crystal  symmetry  method  mean distance from the Ta site to its 12 nearest neighbours [Å]
Al6 Nb1 Ta1  C2/m  LDA  2.791